ordered W0.5Mo0.5, (100) film, about 8 Å thick, with Ta for the outermost Mo | DFT-PBEsol | calculated band gap 0.00 eV
Ti8Si (space group No. 139) | hybrid DFT (HSE06) | calculated band gap 0.00 eV